Within HSE06 ΔSCF on r2SCAN+rVV10 geometries, a Hf atom (in a molecule with no bond to the surface; bonded to O and 11 C) of intact adsorbed Hf(MeCp)2Me(OMe) on trimethylsilylated α-cristobalite SiO₂(101) (2.4 OSiMe3/nm², 2.4 OH/nm²) (areal coverage of 0.61 per square nanometer) (remark: its lab check passed, but had no case like this; one of several forms of this termination; its calibration, in a metal, may not carry over; less sure for a transition metal in a compound) is found to have a Hf 4f7/2 core ionization energy (relative to the vacuum level of the surface with no adsorbate, calibrated using one experimental peak) of 19.98 eV. Within r²SCAN, the In–Al complex (In_Si–Al_Si) in diamond cubic silicon (N↑ − N↓ equivalent to 0 μB at q = 0 and 1 μB at q = -1) (remark: such values missed their lab check) is found to have a spectral width of the emission at T = 0 K (e⁻ capture, initial q = 0) of 0.16 eV and a 0 K emission peak width (FWHM) for capture of a VBM hole by the -1 charge state of 0.11 eV. Within r²SCAN, substitutional Os (Os_Rh) in metallic rhodium (Fm3̄m) (remark: not checked against measurements) is found to have an E_sol(Os) vs. bulk Os of 0.06 eV. Within HISS, an O vacancy near the interface of SiO2 on the polar faces of Al0.25Ga0.75N (1.0 Å into the amorphous SiO2 from interface 1, the metal face, (0001), of Al0.25Ga0.75N against SiO2) (remark: one site in one model; a metastable level in HSE06; includes a wider rearrangement of the stack; the same calculation in HSE06 missed its lab check) is found to have a trap energy ET − EV for the +2/+1 transition, with respect to the Al₀.₂₅Ga₀.₇₅N valence band of 3.12 eV. Within HSE06 on r2SCAN geometries, an O atom (bonded to 2 In, 1 Ga and 1 Zn; 2.74 Å from the defect) at an O vacancy holding two H (charge 0; as two H on metals; the missing O was bonded to 3 In and 1 Zn; nearest metals In at 2.1 Å, In at 2.1 Å, Zn at 2.3 Å, In at 2.5 Å and Zn at 2.9 Å) in amorphous In-Ga-Zn oxide (In:Ga:Zn = 3:1:1) (remark: such values missed their lab check; a learned potential made the glass) is found to have a C_Q(¹⁷O) of -2.33 MHz. Within HSE06 on r2SCAN geometries, an H atom (neighbours Ga at 1.54 Å (which has 4 O); nearest O at 2.34 and 2.38 Å) at an O vacancy holding one H (charge -1; as H on metal; the missing O was bonded to 1 In and 2 Ga; nearest metals Ga at 1.5 Å, In at 1.6 Å, Ga at 2.3 Å, Ga at 3.3 Å and In at 3.4 Å) in a-In-Ga-O (cation ratio In:Ga = 1:2) (remark: such values missed their lab check, which had only other elements; a learned potential made the glass; metals trap two of the electrons, and in HSE06 such forms are almost never as stable as charge +1) is found to have an electric quadrupole coupling constant C_Q of the ²H nucleus of 0.074 MHz and an electric-field-gradient (EFG) asymmetry η of 0.08. Within a mean-field microkinetic model on rev-vdW-DF2 (worse than guessing on published processes), thermal ALD of Ni2Al3 on Al-terminated Ni2Al3(10-11) from NiCp(NO), then Al(CH3)2Cl, then H2 (doses: 10 Pa for 2 s then 100 Pa for 10 s then 100 Pa for 10 s, with 5 s purges) (remark: this model missed its lab check; growth from the precursor alone may be false; the model has no sink for the precursor's carbon, so any that stays limits growth; saturation is unsure, as dense layers rebuild the surface; the cycles deposit an excess of the co-reactant's metal, with solid AlN favoured; the co-reactant alone keeps depositing its own metal) is found to have a net number of Al atoms deposited per unit area per cycle at 400 °C of 25 atoms/nm² and a net number of Ni atoms deposited per unit area per cycle at 400 °C of 0.00 atoms/nm². Within r²SCAN, an O atom (bonded to 3 Ga; 2.83 Å from the defect) at interstitial H (charge +1; as a hydroxyl; nearest metals Ga at 2.3 Å, Ga at 2.4 Å, Ga at 2.6 Å, Zn at 2.6 Å and Ga at 3.1 Å) in a-Ga-Zn-O (cation ratio Ga:Zn = 5:1) (remark: not checked against measurements; a learned potential made the glass; without the cell's charged background, about 0.2 eV higher per unit of positive charge; with the core hole its sign may differ) is found to have an initial-state contribution to the O 1s binding energy shift from the average over O atoms in the defect-free film of 0.85 eV and an initial-state chemical shift of the O 1s XPS binding energy from the same atom's defect-free value of 0.05 eV. an extra Y atom in methyl-doped organosilicate glass (SiCOH) at one CH3 to three Si (EF halfway between the valence and conduction band edges) was studied in PBEsol on r2SCAN geometries (remark: not checked against measurements; the glass is a bond-switching model; a higher charge may be more stable), where its lowest-energy charge state equals 1 e. Within HSE06-D3(BJ)//r2SCAN+rVV10, the reaction Ga(HCOO)2* + F* → Ga vacancy + GaF(HCOO)2(g) at a top Ga atom (originally bonded to 5 F) on amorphous GaF3 (1.39 nm² cell) (remark: not checked against measurements; one site of one small amorphous model) is found to have an E_des of the etch product of 2.90 eV. Within RPBE on r2SCAN+rVV10 geometries, the short-circuited TiN(111)/Pca2_1-Hf₀.₅Zr₀.₅O₂(001)/TiN(111) heterostructure with each electrode terminated by its Ti plane (8 cation planes thick, ordered alloy, rock-salt TiN strained to fit the film, abrupt single-domain model, polarization counted from cubic fluorite, polarized from bottom to top, with one added H atom between cation planes 3 and 4 from the bottom, one per 79 Å², neutral cell) (remark: not checked against measurements; the film became distorted at an interface) is found to have a formation energy of the added H, relative to H₂ at 0 K, uncorrected of 2.07 eV. Ir migration by the interstitial mechanism in V2AlC (P63/mmc) was studied in r²SCAN, where its magnetic moment of Ir in the lowest-energy state equals 0 μ_B, its defect-induced volume change upon relaxation, lowest-energy state equals 17.8 Å^3, its minimum Ir-Al distance in the ground state equals 2.25 Å and its minimum Ir-V distance in the ground state equals 2.48 Å. Within ωB97X-D3(BJ), the protonolysis reaction MoH(O)₂Br(g) + H₂(g) → MoH₂(O)₂(g) + HBr(g) is found to have a distance between the Mo and Br atoms of the reacting bond in the first reactant of 2.39 Å, a Mo-Br Mayer BO (reacting bond, reactant 1) of 1.03, a Hirshfeld atomic charge on molybdenum in reactant 1 of 0.83 e, a H–H distance of the second reactant's reacting bond of 0.76 Å and an order of the reacting hydrogen-hydrogen bond in the second reactant from Mayer analysis of 1.00. Within r²SCAN, Al-site-doped AlSb (F-43m) with 5.4×10²⁰ Si atoms per cm³ (3.12% of that sublattice) (periodically arranged neutral impurities, cell dimensions from r2SCAN+rVV10 for the undoped crystal, no spin-orbit interaction) (remark: not checked against measurements; its carriers are neither clearly free nor bound; the conduction band edge is ill-defined) is found to have a shift of the lowest split CBM level upon doping of -0.217 eV, a spectral weight of the lowest sublevel of the split CBM of 25 %, a doping-induced energy shift of the second level from the bottom of the split CB edge manifold of 0.008 eV and a spectral weight carried by the second-lowest level arising from the conduction-band-edge splitting of 70 %. Within HSE, Li on Al's site in zinc-blende AlP (F-43m) (remark: a charge may not be stable) is found to have a ZPL energy for electron capture by the -1 charge state of 1.38 eV, a Franck-Condon shift dFC for capture of an electron by a center of charge -1 of 0.35 eV, a mean phonon energy ħω for electron capture at q = -1 of 42 meV, a S (Huang–Rhys, lower bound) for e⁻ capture at q = -1 of 8.2, a classical nonradiative multiphonon (NMP) barrier for electron capture in charge state -1 of 0.78 eV and a luminescence band maximum for radiative capture of an electron by the defect with charge -1 of 1.04 eV. Within HSE, a Mn interstitial defect (Mnᵢ) in β-molybdenum disilicide (P6₂22) (remark: an unsure finite-size correction; a lower state may be missing; less sure for a partly filled d or f shell; a charge may not be stable; this method missed its lab check) is found to have a transition level ε(−/2−) measured from the VBM of 0.49 eV and a transition level ε(−/2−) measured down from the CBM of 0.05 eV. Within r2SCAN+rVV10, an MFM capacitor at 0 V (ferroelectric: tetragonal P4mm PbTiO₃ (001), both electrodes: Al (001)) (16-cation-plane film, TiO₂-terminated at the bottom and PbO-terminated at the top, Al (fcc) strained to the film in-plane lattice, sharp interfaces, single domain, polarization up toward the top electrode, plane numbering starting at the interface the polarization points away from) (remark: not checked against measurements) is found to have a Fermi-level density of states of cation layer 1 of 0.47 per eV per cation, a Fermi-level density of states of cation layer 2 of 0.0081 per eV per cation, a Fermi-level density of states of cation layer 3 of 0.31 per eV per cation, a Fermi-level density of states of cation layer 4 of 0.0019 per eV per cation, a Fermi-level density of states of cation layer 5 of 0.14 per eV per cation and a Fermi-level density of states of cation layer 6 of 0.00058 per eV per cation. The reaction Si-O + HF → Si-F + H-O of one molecule with one Si-O bond in amorphous CaMgSi2O6 (at one 1.6 Å bond picked for a low transition state, with the attacked Si bonded to 4 O, and the leaving O to 1 Si and 2 Ca at angles of 94° and 134° to the bond) was studied in r2SCAN+rVV10 (remark: a learned potential made the glass; other bonds change too; the attacked bond doesn't fully break), where its zero-point vibrational energy correction to the reaction energy (isolated molecule and bare glass as reactants) equals 0.10 eV. the reaction Ru(chd)(CO)3* → Ru(CO)3* + chd* on Al-terminated RuAl(100) precovered with 14.9 Al per nm² (1.61 nm² cell, chd: 1,3-cyclohexadiene) was studied in harmonic transition-state theory on rev-vdW-DF2 (remark: this method missed its lab check on clean surfaces' barriers; the surface itself rearranges; the layer is metastable; DFT didn't follow the whole path; may be too fast, as any rise to the separated fragments isn't counted), where its log10(k1/s⁻¹), forward step, T = 200 °C equals 8.1, its log10(k1/s⁻¹), forward step, T = 300 °C equals 8.7 and its log10(k1/s⁻¹), forward step, T = 400 °C equals 9.2. Within HSE, Cl on S's site next to a vacancy of S in zinc-blende ZnS (F-43m) (in its lowest form at each charge) (remark: the pair may not be bound; not checked against measurements) is found to have a relaxation volume for q = +3, EF at the VBM of 34.4 Å^3, a relaxation volume of the defect with charge +3, electron chemical potential at the CBM of 64.7 Å^3, a minimum dE_f/dε over defect orientations for biaxial tensile strain in the (001) plane, q = +3, EF at the VBM of -133 meV/%, a largest (most positive) strain derivative of the formation energy among defect orientations, (001) biaxial tension, charge state +3, Fermi level at the valence band maximum of -132 meV/%, a rate of change of the formation energy with uniaxial-stress tensile strain along [110], q = +3, Fermi energy at the valence band edge, lowest value over orientations of -70 meV/% and an upper limit over orientations of the formation energy vs. tensile strain slope, uniaxial stress along [110], charge +3, Fermi energy at the valence band edge of -64 meV/%. Fe on La's site in hexagonal La2O3 (P-3m1) (charge +1, spin 3, about Cs symmetry, nucleus: La with 7 O at 2.33 to 2.71 Å, 3.38 Å from the atom with the most spin) was studied in HSE (remark: hardly checked against measurements for such a metal; the isotropic part lacks core polarization), where its isotropic hyperfine constant a_iso of ¹³⁹La equals 4.50 MHz and its axial component T of the ¹³⁹La A-tensor (A∥ = a_iso + 2T) equals 0.57 MHz. Within harmonic transition-state theory on rev-vdW-DF2, MoO₂Br₂(ads) → MoOBr₂(ads) + O(ads) on Mo(110) at an Al precoverage of 14.3 nm⁻² (in-plane cell area 1.12 nm²) (remark: this method missed its lab check on clean surfaces' barriers; an adsorbed state may be short-lived; it may split as it lands; the barrier may be far too high, as the top wasn't joined to the reactant; no saddle, as the path falls straight to the products; may be too fast, as any rise to the separated fragments isn't counted) is found to have a log10(k1/s⁻¹), forward step, T = 200 °C of 9.0, a log10(k1/s⁻¹), forward step, T = 300 °C of 9.6 and a log10(k1/s⁻¹), forward step, T = 400 °C of 10.1. an Li adatom on a free-standing 1H-MoS₂ monolayer with a single top-side S vacancy, biaxially stretched by 6% was studied in r2SCAN+rVV10 (remark: this method missed its lab check), where its E_sheet + E_free atom − E_sheet+atom at the most stable site equals 3.19 eV, its transition-state energy for penetration relative to the free atom equals -1.06 eV, its most favourable site energy per Li atom relative to bulk Li equals -1.57 eV, its E_f of the penetration transition state (μ_Li = bulk Li) equals 0.57 eV, its energy change from an adatom on the pristine sheet to the most stable site equals -0.39 eV and its relative energy of the pass-through transition state (zero: adatom on pristine sheet) equals 1.75 eV. a (111)-oriented CaTiO₃/CaZrO₃ perovskite superlattice (2 and 2 cation planes in turn, stress-free, space group Pc, pseudocubic axes a ≤ b ≤ c, single domain at 0 K and fixed strain) was studied in DFT-LDA (remark: the same calculation in r2SCAN+rVV10 missed its lab check; r2SCAN+rVV10 overestimates undoped CaTiO3's permittivity), where its orientationally averaged static dielectric constant equals 65.7, its total (electronic + ionic) out-of-plane dielectric constant equals 59.0, its static relative permittivity along the a axis equals 73.9, its static permittivity εb equals 61.5 and its εc(0) equals 61.5. Zn2SnO4 (P4122) with Ce on 6.25% of the Sn sites (7.7×10²⁰ cm⁻³) (periodic array of neutral dopants, at the undoped r2SCAN lattice, site symmetry 2) was studied in r²SCAN (remark: not checked against measurements), where its average Ce nearest-neighbor distance equals 2.238 Å, its min. NN distance of Ce equals 2.154 Å, its longest bond length around Ce equals 2.315 Å, its Ce off-center displacement equals 0.14 Å and its average bond length of the replaced host atom before doping equals 2.076 Å. Within r2SCAN with semicore states, an O atom (bonded to 3 In and 1 Zn at 1.93 to 2.31 Å) in amorphous In-Zn oxide (In:Zn = 2:1) (defect-free, quenched sample 8) (remark: such values missed their lab check; a learned potential made the glass) is found to have a C_Q(¹⁷O) of -1.57 MHz. Within HSE06 on r2SCAN geometries, an O atom (bonded to 2 Ga and 1 Zn; 2.90 Å from the defect) at an O vacancy holding one H (charge +1; as H on metal; the missing O was bonded to 2 In and 1 Ga; nearest metals Ga at 1.9 Å, In at 2.3 Å, In at 2.3 Å, Zn at 3.0 Å and In at 3.7 Å) in amorphous In-Ga-Zn-O (In:Ga:Zn = 1:2:1) (remark: such values missed their lab check; a learned potential made the glass) is found to have a C_Q(¹⁷O) of -5.03 MHz. Within HSE, the S–O complex (S_N–O_N) in cubic boron nitride (charge +1, spin 1/2, about Cs symmetry, nucleus: B with 4 N at 1.55 to 1.58 Å, 2.3 Å from the atom with the most spin, mean of 2 alike) (remark: this charge is never the stable one; in a test radical the isotropic part was over 25% off the all-electron value) is found to have an a_iso(¹¹B) of 13.4 MHz and an A_dip(¹¹B) (A∥ = A_iso + 2A_dip) of -0.96 MHz. an antiparallel bilayer of GaSe-type InS on ZrSe2 in AbC BaaB stacking (sites lettered from the bottom, anions in capitals, strained to a common lattice) was studied in rev-vdW-DF2 (remark: not checked against measurements; sensitive to the choice of valence shells), where its energy relative to AbC AccA stacking equals 13.27 meV per unit cell and its interlayer spacing d (between the facing atomic planes) equals 3.049 Å. Within RPBE on rescaled r2SCAN geometries, a free-standing 0.65 nm thick (0001) film of Os (P63/mmc) (3 atomic layers, with 7.7 N atoms/nm² adsorbed in an ordered layer on the top face) is found to have a DOS at EF per conductor atom of 0.927 states/(eV atom). Within r2SCAN+rVV10, GaN in the flat-layer P6_3/mmc-type hexagonal structure (planarity imposed), with Mg on 8.33% and Zr on 8.33% of cation sites (epitaxially strained to the (0001) plane of the wurtzite phase at 0% biaxial strain, single Ga₄₀Mg₄Zr₄N₄₈ SQS) (remark: not checked against measurements) is found to have an a of 3.232 Å and a lattice constant c of 4.970 Å. Within optB88-vdW//rev-vdW-DF2, the reaction Co(iPr-amd)2* → Co(CH3CH(CH2)NC(CH3)NCH(CH3)CH3)(iPr-amd)* + H* on Co/Si-terminated CoSi(100) precovered with 0.6 iPr-amd per nm² (1.56 nm² cell, iPr-amd: N,N'-diisopropylacetamidinate) (remark: the same calculation in rev-vdW-DF2 missed its lab check on clean surfaces' barriers; an adsorbed state may be short-lived; the barrier may be far too high, as the path may not begin at the reactant's lowest pose) is found to have an activation energy (Ea) relative to the adsorbed reactant state of 1.55 eV.